Relaxed structures from a DFT study of interstitial Si in Al4Sb3As (P-43m)

They can include metastable forms and reference structures, such as a clean host or a free molecule. Learned potentials proposed many of the starting structures, and made any amorphous part.

A periodic cell (Al48As12Sb36Si, charge -2), relaxed in r2SCAN+rVV10:
97
Lattice="6.0351 12.0703 6.0351 6.0351 6.0351 -12.0703 -6.0351 12.0703 -6.0351" pbc="T T T"
Si 0.707 17.731 -17.381
Al 1.588 19.723 -16.504
Al 1.426 16.638 -13.57
Sb 2.974 9.117 -12.065
Sb 2.995 15.071 -12.079
As 0.002 18.092 -12.085
Sb 3.011 21.13 -12.073
Al 4.592 10.639 -10.628
Al 1.431 13.496 -10.628
Al 4.587 16.624 -10.628
Al -1.45 16.651 -10.636
Al 1.445 19.544 -10.637
Al 4.566 22.721 -10.624
Sb -0.013 15.066 -9.062
Sb 3.026 18.094 -9.067
Sb 0.003 21.114 -9.054
Sb 6.009 21.135 -9.067
Sb 6.028 9.125 -8.994
Sb 3.016 12.067 -9.048
Sb 6.056 15.089 -9.025
Sb 2.994 24.137 -9.035
Sb 5.975 27.05 -8.98
Al 4.589 7.47 -7.507
Al 1.437 10.617 -7.485
Al 7.468 10.676 -7.45
Al -1.476 13.504 -7.483
Al 4.588 13.515 -7.483
Al 1.452 16.634 -7.512
Al 7.565 16.685 -7.492
Al 4.597 19.546 -7.488
Al 1.442 22.688 -7.471
Al 7.44 22.72 -7.472
Al 4.593 25.504 -7.409
As 0.03 18.095 -6.079
As 6.06 18.095 -6.051
Sb 3.011 9.034 -6.044
As -0.018 12.056 -6.035
As 5.999 12.069 -6
Sb 3.019 15.08 -6.035
Sb 9.061 15.07 -5.984
Sb -2.97 15.15 -6.04
Sb 3.021 21.11 -6.039
As 5.997 24.073 -5.958
Sb 3.025 27.126 -6.028
Al 1.44 7.463 -4.605
Al -1.512 10.603 -4.618
Al 4.564 10.604 -4.584
Al 1.433 13.51 -4.596
Al 7.468 13.504 -4.596
Al -1.419 16.705 -4.606
Al 4.607 16.655 -4.6
Al 10.745 16.664 -4.599
Al 1.44 19.53 -4.618
Al 7.509 19.54 -4.601
Al 4.549 22.658 -4.519
Sb 0.012 3.087 -3.072
Sb 9.099 18.079 -3.064
Sb 3.02 6.031 -3.023
Sb -0.019 9.037 -3.05
Sb -2.956 12.087 -2.954
Sb 3.001 12.059 -3.013
Sb -0.001 15.094 -3.028
Sb 6.035 15.076 -3.017
Sb -3.009 18.114 -3.011
Sb 3.04 18.104 -3.05
Sb 0.053 21.097 -3.032
Sb 6.049 21.087 -3.008
Sb 2.965 24.113 -2.97
Al -1.462 7.477 -1.463
Al 4.588 7.477 -1.455
Al 1.436 10.587 -1.46
Al 7.543 16.631 -1.485
Al 1.452 16.687 -1.479
Al -1.441 19.583 -1.451
Al 1.443 4.603 -1.443
Al -1.438 13.524 -1.441
Al 4.585 13.51 -1.447
Al 4.652 19.479 -1.441
Al 1.391 22.721 -1.34
As -0.056 12.027 -0.059
Sb 3.064 21.034 -0.077
As 0 6.053 -0.001
Sb 3.04 9.05 0.009
As 6.024 12.059 0.014
Sb 3.009 15.103 -0.034
As 6.105 18.047 -0.038
As 0.001 18.109 -0.005
Al 1.297 13.564 1.289
Al 4.598 16.689 1.403
Al 1.447 19.582 1.442
Al 1.453 7.494 1.451
Al 4.581 10.643 1.509
Al 7.474 13.504 1.467
Sb 2.804 12.142 2.792
Sb 3.003 18.094 3.003
Al 4.295 13.731 4.28
As 5.06 11.661 5.052

A periodic cell (Al24As6Sb18Si, charge -2), relaxed in r2SCAN+rVV10 with forces of up to 0.24 eV/Å left:
49
Lattice="-6.0351 -6.0351 6.0351 -6.0351 6.0351 6.0351 -6.0351 0 -12.0703" pbc="T T T"
Al -7.461 -1.386 -10.621
Sb -9.077 -0.029 -8.992
Al -10.328 4.22 -7.765
Al -7.388 1.407 -7.516
Sb -9.028 -2.877 -6.008
As -5.935 0.029 -6.025
Sb -8.899 2.922 -6.011
Si -12.48 -5.38 -5.557
Al -13.543 -1.348 -4.559
Al -7.441 -1.344 -4.582
Al -10.634 1.519 -4.577
Al -10.569 -4.414 -4.521
Al -4.527 1.465 -4.543
Sb -6.047 -2.982 -3.035
Sb -12.063 -2.88 -2.951
Sb -15.095 0.098 -2.983
Sb -9.048 0.072 -2.999
Sb -12.073 3.073 -2.988
Sb -2.957 0.044 -2.938
Al -4.554 -1.492 -1.46
Al -7.452 1.514 -1.457
Al -7.542 -4.488 -1.437
Al -10.648 -1.325 -1.393
Al -13.529 1.546 -1.404
Al -10.575 4.593 -1.436
As -6.038 -0.043 -0.115
Sb -9.083 -2.915 0.036
As -12.09 0.096 0.045
Sb -9.027 3.042 0.028
Al -4.489 1.285 1.282
Al -13.512 -1.393 1.453
Al -7.486 -1.345 1.463
Al -10.609 1.488 1.481
Al -7.454 4.597 1.502
Sb -5.943 2.821 2.759
Sb -12.036 -2.944 3.016
Sb -15.09 0.053 3.028
Sb -6.088 -2.914 3.051
Sb -9.018 0.122 3.087
Al -10.7 -1.277 4.601
Al -7.577 -4.347 4.683
Al -4.656 -1.352 4.655
Al -7.429 1.693 4.664
As -6.378 4.668 5.246
As -12.19 0.079 6.05
Sb -9.197 -2.813 6.063
As -6.082 0.096 6.08
Sb -9.172 3.001 6.174
Al -10.76 1.454 7.545

A periodic cell (Al24As6Sb18Si, charge -2), relaxed in r2SCAN+rVV10 with forces of up to 0.17 eV/Å left:
49
Lattice="-6.0351 -6.0351 6.0351 -6.0351 6.0351 6.0351 -6.0351 0 -12.0703" pbc="T T T"
Sb -8.953 -0.011 -9.004
Al -10.582 -1.431 -7.469
Al -7.21 1.43 -7.422
Sb -8.959 3.004 -6.153
As -11.983 5.958 -6.07
Sb -9.107 -3.004 -5.932
As -6.029 -0.153 -5.855
Al -4.538 1.405 -4.586
Al -10.534 1.537 -4.606
Al -13.474 4.585 -4.609
Al -10.698 -4.534 -4.458
Al -7.502 -1.531 -4.445
Sb -13.058 -3.391 -3.993
Sb -6.086 2.947 -3.089
Sb -9.108 -0.013 -2.977
Sb -2.961 0.014 -2.965
Sb -12.059 3.012 -3.006
Si -11.188 -3.596 -2.15
Al -7.588 -4.591 -1.403
Al -10.717 -1.41 -1.362
Al -4.583 -1.432 -1.439
Al -7.49 1.417 -1.433
Al -13.578 1.513 -1.416
Al -10.639 4.579 -1.399
As -5.999 0.008 0.024
As -12.136 0.076 0.047
Sb -9.044 3.015 0.008
Sb -9.026 -2.926 0.088
Al -13.531 -1.482 1.42
Al -4.45 1.454 1.409
Al -7.482 4.607 1.441
Al -7.412 -1.423 1.516
Al -10.644 1.485 1.459
Sb -5.988 3.012 2.9
Sb -15.092 -0.075 3.01
Sb -9.064 0.033 3.003
Sb -6.023 -3.014 3.094
Sb -12.078 2.962 3.122
Al -10.802 -1.37 4.448
Al -7.48 1.552 4.503
Al -4.562 4.526 4.506
Al -7.454 -4.566 4.708
Sb -9.193 -2.865 5.839
As -5.944 0.206 5.906
As -12.121 0.039 6.035
Sb -9.049 3.035 6.041
Al -7.582 -1.108 7.157
Al -10.652 1.487 7.49
Sb -9.061 0.059 9.031

A periodic cell (Al48As12Sb36Si, charge -1, atomic moments summing to 0.4 μB), relaxed in r2SCAN+rVV10:
97
Lattice="6.0351 12.0703 6.0351 6.0351 6.0351 -12.0703 -6.0351 12.0703 -6.0351" pbc="T T T"
Sb 0.008 15.078 -15.085
Sb 2.999 18.104 -15.077
Al 1.446 16.653 -13.512
Al 4.58 25.568 -13.516
Al 4.576 19.439 -13.414
Sb -3.005 15.071 -12.066
Sb 3.029 15.071 -12.083
As -0.006 18.088 -12.056
Sb 3.016 21.102 -12.07
As 6.035 24.123 -12.065
As 6.02 6.043 -12.033
As 6.022 18.018 -12.001
Al 1.455 13.451 -10.705
Al 4.598 10.613 -10.625
Al 4.578 16.603 -10.57
Al -1.454 16.66 -10.583
Al 1.451 19.537 -10.62
Al 7.47 19.513 -10.617
Al 4.578 22.677 -10.624
Sb 3.028 12.071 -9.075
Sb 0.048 14.995 -9.133
Sb 6.021 21.086 -9.065
Sb 3.017 24.134 -9.054
Sb 6.037 9.045 -9.049
Sb -3.013 12.064 -9.045
Sb 6.066 15.045 -9.049
Sb 3.009 18.088 -9.033
Sb 9.053 18.082 -9.041
Al 4.594 7.471 -7.483
Al 1.452 10.639 -7.508
Al 7.497 10.62 -7.497
Al -1.433 13.534 -7.498
Al 4.592 13.515 -7.488
Al 7.478 16.638 -7.475
Al 1.39 16.653 -7.516
Al 4.583 19.532 -7.474
Al 1.448 22.711 -7.469
Al 7.485 22.651 -7.522
Al 4.59 25.581 -7.494
As -0.853 17.662 -7.169
Sb 3.022 9.064 -6.067
As 6.054 12.079 -6.078
Sb 2.998 15.079 -6.052
As 6.049 24.099 -6.098
Sb -3.025 9.056 -6.026
As 0 12.066 -6.041
Sb -2.986 15.092 -6.009
Sb 9.051 15.072 -6.021
As 6.028 18.089 -6.022
Sb 9.054 21.111 -6.039
Sb 3.057 21.159 -6.044
Si 0.506 17.784 -5.291
Al 1.317 7.53 -4.737
Al -1.466 10.646 -4.586
Al 4.593 10.676 -4.649
Al -4.583 13.53 -4.597
Al 1.44 13.513 -4.575
Al 7.469 13.507 -4.59
Al 10.616 16.649 -4.577
Al 4.551 16.655 -4.581
Al 7.481 19.546 -4.585
Al 4.611 22.719 -4.601
Al -1.35 16.522 -4.442
Al 1.599 19.707 -4.417
Sb 2.814 6.084 -3.224
Sb 6.086 9.164 -3.121
Sb 0.016 3.006 -2.994
Sb -0.018 9.058 -3.039
Sb 3.015 12.047 -3.02
Sb 6.015 15.072 -3.024
Sb -2.986 18.068 -3.027
Sb 9.044 18.09 -3.007
Sb 6.031 21.118 -3.02
Sb -0.003 14.911 -2.863
Sb 3.073 18.102 -2.931
Sb -0.01 21.169 -2.947
Al 4.373 7.71 -1.828
Al 1.494 4.603 -1.461
Al -1.436 7.474 -1.464
Al 7.478 16.628 -1.451
Al 1.428 10.616 -1.44
Al 4.576 13.501 -1.447
Al 1.437 16.629 -1.445
Al 4.595 19.56 -1.425
Al 1.437 22.734 -1.409
As 0.01 6.016 -0.014
Sb 3.015 9.056 -0.016
As 6.032 12.068 0.014
Sb 3.009 15.056 0.016
As 5.989 18.066 -0.049
Al 1.478 7.443 1.426
Al 4.59 10.609 1.446
Al 4.593 16.628 1.448
Al 1.448 19.541 1.445
Al 7.488 13.515 1.454
Sb 3.029 18.086 3.01
Al 4.59 13.505 4.591

A periodic cell (Al24As6Sb18Si, charge -1, atomic moments summing to 0.4 μB), relaxed in r2SCAN+rVV10:
49
Lattice="-6.0351 -6.0351 6.0351 -6.0351 6.0351 6.0351 -6.0351 0 -12.0703" pbc="T T T"
As -6.086 -0.027 -11.741
Al -7.566 -1.518 -10.481
Al -7.577 1.44 -7.507
As -6.111 -0.022 -6.12
Sb -9.092 -3.08 -6.011
Sb -9.118 3.02 -6.038
Al -4.684 1.41 -4.675
Al -7.521 -1.446 -4.634
Al -10.659 1.421 -4.587
Al -10.66 -4.572 -4.45
Sb -3.157 0.006 -3.079
Sb -6.074 2.971 -3.087
Sb -12.122 -2.99 -2.952
Sb -15.001 -0.004 -2.976
Sb -9.081 -0.024 -3.023
Sb -12.078 2.964 -2.965
Al -4.604 -1.481 -1.47
Al -7.496 1.425 -1.469
Al -10.635 4.569 -1.453
Al -10.634 -1.453 -1.415
Al -13.475 1.408 -1.386
Al -16.749 -1.323 -1.331
Sb -9.054 -3.079 -0.041
As -6.046 -0.025 -0.028
Sb -9.031 3.022 -0.008
As -12.047 -0.02 0.06
Al -7.433 4.718 1.325
Al -13.553 -1.462 1.436
Al -7.475 -1.502 1.397
Al -10.581 1.442 1.449
Al -4.614 1.462 1.398
Sb -12.066 3.046 2.931
Sb -6.065 -3.077 3.006
Sb -15.108 -0.028 3.016
Sb -8.986 -0.022 2.973
Sb -3.14 -0.017 3.038
Sb -6.058 3.001 3.011
Al -10.582 -1.522 4.432
Al -13.518 1.464 4.439
Al -7.445 -4.788 4.644
Al -4.64 -1.513 4.614
Al -7.509 1.456 4.609
As -12.061 -0.029 5.701
Sb -9.036 -3.052 5.979
As -6.068 -0.029 6.031
Sb -9.107 2.982 6.079
Al -10.709 1.251 7.415
Al -7.505 -1.476 7.483
Si -12.094 -0.108 9.066

A periodic cell (Al24As6Sb18Si, charge -1, atomic moments summing to 0.3 μB), relaxed in r2SCAN+rVV10:
49
Lattice="-6.0351 -6.0351 6.0351 -6.0351 6.0351 6.0351 -6.0351 0 -12.0703" pbc="T T T"
Si -5.996 -0.223 -9.075
Al -10.57 -1.433 -7.514
Al -7.368 1.294 -7.455
As -12.021 0.007 -6.067
Sb -8.988 3.015 -6.107
Sb -9.071 -3.023 -5.997
As -6.051 0.027 -5.719
Al -10.582 1.491 -4.653
Al -10.686 -4.739 -4.649
Al -13.456 -1.459 -4.628
Al -7.533 -1.477 -4.455
Al -4.59 1.529 -4.455
Sb -14.97 0.028 -3.058
Sb -12.044 -3.046 -3.031
Sb -9.121 0.026 -2.991
Sb -3 0.025 -3.034
Sb -12.037 3.01 -3.034
Al -4.548 -1.42 -1.46
Al -7.512 1.477 -1.474
Al -10.644 -1.456 -1.424
Al -13.495 1.497 -1.41
Al -10.667 4.726 -1.284
As -6.045 0.024 -0.082
Sb -9.054 -3.014 0.022
As -12.072 0.015 0.019
Sb -9.064 3.039 0.007
Al -1.363 -1.313 1.27
Al -7.466 -1.391 1.394
Al -4.617 1.457 1.364
Al -7.473 4.614 1.441
Al -13.534 -1.429 1.456
Al -10.621 1.457 1.46
Sb -5.977 -2.931 2.931
Sb -3.06 0.041 2.943
Sb -9.027 0.016 3.011
Sb -6.02 3.013 2.955
Sb -12.089 -2.927 3.083
Sb -15.002 0.046 3.077
Sb -12.041 3.016 3.065
Al -7.449 -4.511 4.424
Al -10.593 -1.395 4.623
Al -7.437 1.454 4.564
Al -13.441 1.461 4.657
Sb -9.009 -3.02 5.995
Sb -8.999 3.037 6.012
As -12.014 0.025 6.096
Al -10.548 1.472 7.495
Al -10.533 -1.472 10.471
As -12.027 0.03 11.729

A periodic cell (Al24As6Sb18Si, charge +1, atomic moments summing to 0.3 μB), relaxed in r2SCAN+rVV10 with forces of up to 0.15 eV/Å left:
49
Lattice="-6.0351 -6.0351 6.0351 -6.0351 6.0351 6.0351 -6.0351 0 -12.0703" pbc="T T T"
Al -7.462 1.444 -7.373
Al -10.624 4.594 -7.369
Sb -9.075 -3.013 -6.063
As -12.04 0.041 -6.053
As -6.015 -0.04 -6.001
Sb -9.037 3.042 -5.898
Al -10.637 -4.566 -4.586
Al -7.494 -1.474 -4.591
Al -4.582 1.434 -4.585
Al -10.641 1.451 -4.54
Sb -12.121 -3.008 -3.014
Sb -9.073 -0.037 -3.026
Sb -3.006 -0.033 -3.038
Sb -12.109 3.039 -3.014
Sb -6.031 3.003 -3.026
Al -4.586 -1.471 -1.47
Al -7.496 1.436 -1.476
Al -10.652 -1.439 -1.432
Al -13.518 1.436 -1.434
Al -10.624 4.576 -1.444
As -6.068 -0.043 -0.055
Sb -9.084 -3.013 -0.001
As -12.066 0.019 0.011
Sb -9.032 3.015 -0.019
Al -4.601 1.445 1.295
Al -7.496 -1.454 1.429
Al -1.449 -1.412 1.428
Al -10.614 1.477 1.434
Al -7.467 4.626 1.373
Al -13.486 -1.394 1.506
Sb -6.014 -3 2.98
Sb -15.117 0.021 3.029
Sb -9.037 0.032 2.99
Sb -3.029 0.053 3.018
Sb -12.077 3.01 3.008
Sb -6.038 3.039 2.987
Si -3.196 3.01 3.017
Al -7.475 -4.589 4.515
Al -10.652 -1.398 4.514
Al -4.603 -1.43 4.574
Al -7.469 1.444 4.586
Al -13.548 1.481 4.573
Sb -9.061 -2.991 5.883
As -6.065 -5.976 6.038
As -12.075 0.036 5.983
Sb -9.035 3.021 6.031
Al -7.475 -1.443 7.376
Al -10.63 1.443 7.445
Sb -9.061 -0.028 9.035

A periodic cell (Al24As6Sb18Si, charge +2), relaxed in HSE06:
49
Lattice="-6.0351 -6.0351 6.0351 -6.0351 6.0351 6.0351 -6.0351 0 -12.0703" pbc="T T T"
Sb -9.028 -0.034 -9.05
Al -7.486 1.45 -7.504
As -5.969 0.061 -6.1
Sb -9.049 -3.013 -6.025
Sb -9.034 3.014 -6.03
Al -10.714 -4.691 -4.695
Al -7.38 -1.368 -4.683
Al -10.627 1.437 -4.614
Al -4.565 1.46 -4.592
Si -9.023 -3.063 -3.056
Sb -3.02 -0.024 -3.053
Sb -12.046 -3.016 -3.046
Sb -6.04 -3.019 -3.018
Sb -15.064 -0.019 -2.995
Sb -9.033 -0.023 -3.035
Sb -12.054 3.015 -3.031
Al -13.499 1.449 -1.459
Al -10.611 4.579 -1.467
Al -10.671 -1.391 -1.396
Al -4.582 -1.421 -1.434
Al -7.452 1.436 -1.442
Sb -9.019 -3.008 -0.023
As -12.087 0.043 0.027
As -6.008 0.016 0.004
Sb -9.045 3.014 -0.027
Al -13.488 -1.459 1.432
Al -7.432 -1.427 1.445
Al -10.593 1.443 1.441
Al -4.555 1.435 1.467
Al -7.473 4.534 1.464
Sb -12.059 -3.019 3.012
Sb -6.026 -3.037 3.017
Sb -15.067 0.022 3
Sb -9.056 -0.029 3.002
Sb -6.025 2.976 3.012
Al -7.499 -4.608 4.553
Al -10.574 -1.501 4.595
Al -4.614 -1.428 4.585
Al -7.5 1.44 4.559
Al -4.575 4.535 4.557
Al -13.406 1.348 4.68
As -6.045 0.018 6.017
Sb -9.081 2.985 6.005
As -6.089 5.947 5.961
Sb -9.012 -3.051 6.055
As -11.996 -0.085 6.095
Al -7.473 -1.418 7.452
Al -10.591 1.43 7.51
Al -7.512 4.533 7.461

A periodic cell (Al24As6Sb18Si, charge +1, net moment 1 μB), relaxed in HSE06:
49
Lattice="-6.0351 -6.0351 6.0351 -6.0351 6.0351 6.0351 -6.0351 0 -12.0703" pbc="T T T"
Sb -9.045 -0.037 -9.051
Al -7.52 1.445 -7.487
As -6.006 0.046 -6.078
Sb -9.037 -3.022 -6.007
Sb -9.052 3.018 -6.011
Al -10.758 -4.608 -4.629
Al -7.38 -1.423 -4.615
Al -10.62 1.429 -4.582
Al -4.565 1.445 -4.605
Sb -2.979 0.009 -3.056
Si -9.04 -3.269 -3.023
Sb -12.172 -2.991 -3.037
Sb -9.039 -0.052 -3.028
Sb -15.099 0.007 -2.999
Sb -12.055 3.011 -3.011
Al -7.458 1.427 -1.473
Al -10.693 -1.43 -1.443
Al -4.507 -1.409 -1.433
Al -13.511 1.444 -1.449
Al -10.633 4.586 -1.438
Sb -9.037 -3.023 -0.042
As -12.067 0.044 0.018
As -6.003 0.008 -0.021
Sb -9.024 3.018 -0.044
Al -13.476 -1.446 1.414
Al -7.438 -1.44 1.415
Al -10.557 1.445 1.429
Al -7.461 4.549 1.446
Al -4.565 1.436 1.452
Sb -12.061 -3.024 2.989
Sb -6.022 -3.018 3.009
Sb -15.076 -0.007 3.006
Sb -9.036 -0.036 2.997
Sb -11.944 3.046 3.013
Sb -6.023 2.987 3.01
Al -7.473 -4.584 4.563
Al -10.592 -1.489 4.572
Al -4.601 -1.445 4.603
Al -13.356 1.427 4.605
Al -7.48 1.437 4.566
Al -4.582 4.548 4.572
Sb -9.04 -3.046 6.026
As -6.039 0.009 6.035
Sb -9.044 2.99 6.026
As -6.074 5.971 5.985
As -12.007 -0.063 6.065
Al -7.536 -1.408 7.445
Al -10.607 1.45 7.489
Al -7.49 4.546 7.479

A periodic cell (Al24As6Sb18Si), relaxed in HSE06:
49
Lattice="-6.0351 -6.0351 6.0351 -6.0351 6.0351 6.0351 -6.0351 0 -12.0703" pbc="T T T"
As -6.088 -0.018 -11.722
Al -7.567 -1.518 -10.447
Al -7.558 1.444 -7.485
Al -10.757 4.662 -7.303
As -6.075 -0.018 -6.098
Sb -9.124 -3.056 -5.984
Sb -9.125 2.998 -6.022
Al -4.573 1.399 -4.69
Al -7.513 -1.44 -4.636
Al -10.67 1.412 -4.571
Al -10.656 -4.553 -4.409
Sb -6.005 -2.959 -3.101
Sb -3.001 -0.017 -3.073
Sb -6.033 2.912 -3.102
Sb -9.075 -0.03 -3.027
Sb -12.152 -2.959 -2.949
Sb -12.123 2.909 -2.944
Al -4.552 -1.466 -1.464
Al -7.485 1.409 -1.475
Al -10.648 4.53 -1.451
Al -10.641 -1.436 -1.421
Al -13.585 1.393 -1.363
Sb -9.034 -3.054 -0.07
As -12.081 -0.018 0.045
As -6.018 -0.024 -0.025
Sb -9.034 2.995 -0.026
Al -7.395 4.662 1.25
Al -13.539 -1.505 1.437
Al -7.462 -1.502 1.388
Al -10.599 1.443 1.436
Al -4.602 1.462 1.416
Sb -8.985 -0.01 2.95
Sb -6.058 -3.083 3.01
Sb -15.109 -0.068 3.012
Sb -6.066 3.035 3.007
Sb -3.131 -0.007 3.064
Al -10.58 -1.519 4.396
Al -13.528 1.482 4.4
Al -4.653 -1.498 4.627
Al -7.517 1.462 4.6
Al -7.414 -4.724 4.709
As -12.061 -0.019 5.677
Sb -9.069 -3.04 5.97
As -6.096 -0.018 6.041
Sb -9.081 3.003 6.08
Al -10.729 1.313 7.349
Al -7.558 -1.473 7.471
Si -12.089 -0.076 9.047
Sb -9.11 -0.028 9.083

A periodic cell (Al24As6Sb18Si, charge -1, net moment 1 μB), relaxed in HSE06 with forces of up to 0.13 eV/Å left:
49
Lattice="-6.0351 -6.0351 6.0351 -6.0351 6.0351 6.0351 -6.0351 0 -12.0703" pbc="T T T"
Sb -8.981 -0.037 -9.109
Al -10.554 -1.417 -7.471
Al -7.462 1.403 -7.505
Al -10.625 4.527 -7.417
As -6.024 -0.034 -6.1
Sb -8.96 -2.963 -6.022
As -12.028 -0.007 -6.008
Sb -8.992 2.955 -6.019
Si -11.3 5.641 -5.221
Al -4.679 1.496 -4.705
Al -7.409 -1.432 -4.562
Al -13.496 -1.426 -4.547
Al -10.593 1.448 -4.546
Al -13.386 4.487 -4.548
Al -10.397 -4.39 -4.36
Sb -3.146 0.072 -3.183
Sb -9.015 -0.01 -3.002
Sb -12.058 -2.952 -2.93
Sb -15.073 -0.032 -2.918
Sb -12.06 2.892 -2.89
Al -10.569 4.552 -1.458
Al -10.589 -1.408 -1.389
Al -4.48 -1.441 -1.446
Al -7.455 1.454 -1.448
Al -13.475 1.357 -1.323
As -5.99 -0.001 -0.053
Sb -9.014 -2.99 0.02
Sb -9.01 3.003 0.032
As -12.029 -0.037 0.128
Al -7.44 -1.394 1.426
Al -4.551 1.398 1.417
Al -13.542 -1.458 1.515
Al -10.576 1.456 1.505
Al -7.465 4.575 1.518
Sb -12.051 -3.009 3.037
Sb -5.953 -2.921 2.957
Sb -5.973 2.95 3.005
Sb -9.012 -0.007 3.053
Sb -12.012 3.026 3.067
Sb -14.953 0.056 3.175
Al -7.7 -4.329 4.286
Al -10.617 -1.425 4.619
Al -7.441 1.445 4.612
Al -13.398 1.469 4.712
As -6.877 5.664 5.151
Sb -9.06 -2.966 6.067
As -12.021 -0.018 6.137
Sb -9.016 2.974 6.088
Al -10.562 1.411 7.545

A periodic cell (Al24As6Sb18Si, charge -2), relaxed in HSE06 with forces of up to 0.12 eV/Å left:
49
Lattice="-6.0351 -6.0351 6.0351 -6.0351 6.0351 6.0351 -6.0351 0 -12.0703" pbc="T T T"
Sb -8.98 -0.028 -9.117
Al -10.548 -1.407 -7.477
Al -7.436 1.368 -7.504
Al -10.641 4.599 -7.358
As -6.003 -0.069 -6.112
Sb -8.975 2.92 -6.069
Sb -8.965 -2.962 -6.019
As -12.024 -0.006 -6.004
Si -11.255 5.623 -5.234
Al -4.691 1.492 -4.714
Al -7.407 -1.438 -4.562
Al -10.579 1.461 -4.552
Al -13.353 4.59 -4.594
Al -13.508 -1.407 -4.537
Al -10.437 -4.4 -4.383
Sb -3.15 0.084 -3.191
Sb -9.011 -0.011 -2.998
Sb -12.064 -2.945 -2.927
Sb -15.081 -0.022 -2.903
Sb -12.086 2.898 -2.92
Al -10.562 4.516 -1.481
Al -10.596 -1.405 -1.388
Al -4.438 -1.448 -1.436
Al -7.446 1.448 -1.441
Al -13.466 1.363 -1.324
As -5.977 -0.014 -0.057
Sb -9.015 -2.99 0.018
Sb -8.994 3.003 0.041
As -12.037 -0.046 0.137
Al -7.432 -1.397 1.43
Al -4.563 1.403 1.427
Al -13.573 -1.485 1.494
Al -10.581 1.458 1.501
Al -7.453 4.573 1.552
Sb -12.058 -3.005 3.033
Sb -5.964 -2.927 2.974
Sb -5.95 2.961 3.038
Sb -9.015 -0.007 3.05
Sb -12.004 3.03 3.078
Sb -14.969 0.049 3.155
Al -7.703 -4.345 4.323
Al -10.623 -1.418 4.624
Al -7.442 1.447 4.616
Al -13.409 1.459 4.701
As -6.94 5.641 5.112
Sb -9.072 -2.952 6.078
As -12.034 -0.019 6.142
Sb -8.996 2.971 6.121
Al -10.566 1.408 7.55

A periodic cell (Al24As6Sb18Si, charge +4), relaxed in HSE06:
49
Lattice="-6.0351 -6.0351 6.0351 -6.0351 6.0351 6.0351 -6.0351 0 -12.0703" pbc="T T T"
Al -7.578 1.389 -7.483
Sb -9.204 -3.086 -6.056
Sb -9.145 2.997 -6.089
As -6.12 -0.004 -6.018
Si -10.78 -4.592 -4.59
Al -10.686 1.439 -4.609
Al -4.667 1.445 -4.555
Al -7.565 -1.422 -4.545
Sb -12.184 -3.059 -3.049
Sb -5.985 -2.986 -2.994
Sb -9.126 0.031 -3.011
Sb -3.071 0.008 -3.027
Sb -12.122 3.036 -3.039
Sb -6.088 3.039 -3.003
Al -13.596 1.4 -1.587
Al -10.595 -1.547 -1.536
Al -7.507 1.438 -1.462
Al -7.542 -4.548 -1.398
Al -4.524 -1.31 -1.302
Al -10.776 4.502 -1.34
Sb -9.127 -3.021 0.039
As -12.13 0.01 -0.001
As -6.112 0.02 0.035
As -0.066 0.028 0.026
Sb -9.036 3.055 -0.038
Al -13.598 -1.574 1.402
Al -10.497 1.452 1.433
Al -7.523 -1.459 1.461
Al -1.532 -1.443 1.467
Al -13.513 1.503 1.506
Al -4.667 1.481 1.483
Al -7.521 4.615 1.459
Sb -6.101 -3.061 3.019
Sb -15.237 -0.008 2.961
Sb -9.079 -0.034 3.04
Sb -3.094 -0.009 3.013
Sb -6.107 3.054 3.033
Al -4.777 -1.352 4.497
Al -7.58 -4.549 4.6
Al -10.683 -1.434 4.592
Al -7.54 1.471 4.563
Al -4.651 4.605 4.583
Sb -9.157 -3.024 6.032
As -12.134 0.008 6.014
As -6.12 0.016 6.043
Sb -9.093 3.004 6.042
Al -7.571 -1.468 7.414
Al -10.68 1.455 7.466
Sb -9.133 -0.054 9.006

A periodic cell (Al24As6Sb18Si, charge +3, net moment 1 μB), relaxed in HSE06:
49
Lattice="-6.0351 -6.0351 6.0351 -6.0351 6.0351 6.0351 -6.0351 0 -12.0703" pbc="T T T"
Al -7.567 1.406 -7.495
Sb -9.199 -3.037 -6.076
Sb -9.137 2.994 -6.083
As -6.111 0.025 -6.018
Si -10.746 -4.602 -4.604
Al -7.55 -1.412 -4.568
Al -10.684 1.438 -4.603
Al -4.642 1.453 -4.564
Sb -12.155 -3.06 -3.064
Sb -5.99 -2.966 -2.975
Sb -9.12 0.021 -3.018
Sb -3.064 0.009 -3.018
Sb -12.133 3.017 -3.034
Sb -6.084 3.024 -3.006
Al -13.606 1.408 -1.56
Al -10.595 -1.551 -1.535
Al -7.526 1.447 -1.46
Al -10.789 4.527 -1.366
Al -4.554 -1.312 -1.319
Sb -9.106 -3.036 0.011
As -12.121 -0.02 -0.023
As -6.118 0.034 0.036
As -0.065 0.02 0.021
Sb -9.066 3.058 -0.038
Al -13.595 -1.564 1.415
Al -10.534 1.454 1.436
Al -7.535 -1.456 1.45
Al -1.53 -1.447 1.472
Al -13.525 1.505 1.503
Al -4.66 1.476 1.487
Al -7.529 4.602 1.459
Sb -6.104 -3.038 3.008
Sb -15.231 -0.039 2.992
Sb -9.094 -0.033 3.035
Sb -3.096 -0.016 3.026
Sb -6.111 3.045 3.036
Al -4.779 -1.365 4.527
Al -7.563 -4.549 4.592
Al -10.683 -1.447 4.596
Al -13.559 1.45 4.628
Al -7.562 1.477 4.568
Al -4.653 4.595 4.587
Sb -9.143 -3.029 6.035
As -12.12 -0.007 6.035
As -6.136 0.033 6.042
Sb -9.108 3.024 6.043
Al -7.564 -1.464 7.425
Al -10.675 1.457 7.477
Sb -9.134 -0.052 9.016
